Computed values

We ran Boltzmann transport at a constant relaxation time (r2SCAN's bands fitted to HSE06's, with spin-orbit coupling) on Cs<sub>2</sub>TiTe<sub>3</sub> (space group Cmcm) (temperature: 600, bands: hse06, doping: 21) and found that its Seebeck coefficient with 10²¹ electrons per cm³ at 600 K from the bands alone is -30 μV/K, its conductivity mass with 10²¹ electrons per cm³ at 600 K is 1.16 mₑ, its complexity factor with 10²¹ electrons per cm³ at 600 K is 0.3, its peak power factor with electrons at 600 K for 10 fs is 22.1 μW/(cm K²), its peak power factor with electrons at 600 K for 10 fs along the best axis is 66.1 μW/(cm K²) and its ratio of the best axis's peak power factor with electrons at 600 K to the worst axis's at that doping is 687.4.
When beta-PtO<sub>2</sub> (temperature: 600, bands: hse06, doping: 21) is calculated with Boltzmann transport at a constant relaxation time (r2SCAN's bands fitted to HSE06's, with spin-orbit coupling), the Seebeck coefficient with 10²¹ electrons per cm³ at 600 K from the bands alone is -209 μV/K, the conductivity mass with 10²¹ electrons per cm³ at 600 K is 1.40 mₑ, the complexity factor with 10²¹ electrons per cm³ at 600 K is 7.1, the peak power factor with electrons at 600 K for 10 fs is 87.8 μW/(cm K²), the peak power factor with electrons at 600 K for 10 fs along the best axis is 97.0 μW/(cm K²) and the ratio of the best axis's peak power factor with electrons at 600 K to the worst axis's at that doping is 1.2.
We ran Boltzmann transport at a constant relaxation time (r2SCAN's bands fitted to HSE06's, with spin-orbit coupling) on LiGeTe<sub>2</sub> (space group P-1) (temperature: 600, bands: hse06, doping: 21) and found that its Seebeck coefficient with 10²¹ electrons per cm³ at 600 K from the bands alone is -28 μV/K, its conductivity mass with 10²¹ electrons per cm³ at 600 K is 0.92 mₑ, its complexity factor with 10²¹ electrons per cm³ at 600 K is 0.4, its peak power factor with electrons at 600 K for 10 fs is 14.8 μW/(cm K²), its peak power factor with electrons at 600 K for 10 fs along the best axis is 18.8 μW/(cm K²) and its ratio of the best axis's peak power factor with electrons at 600 K to the worst axis's at that doping is 1.9.
We ran Boltzmann transport at a constant relaxation time (r2SCAN's bands fitted to HSE06's, with spin-orbit coupling) on NaCuO (space group Cmme) (temperature: 600, bands: hse06, doping: 21) and found that its Seebeck coefficient with 10²¹ electrons per cm³ at 600 K from the bands alone is -59 μV/K, its conductivity mass with 10²¹ electrons per cm³ at 600 K is 0.88 mₑ, its complexity factor with 10²¹ electrons per cm³ at 600 K is 1.2, its peak power factor with electrons at 600 K for 10 fs is 16.3 μW/(cm K²), its peak power factor with electrons at 600 K for 10 fs along the best axis is 29.0 μW/(cm K²) and its ratio of the best axis's peak power factor with electrons at 600 K to the worst axis's at that doping is 3.6.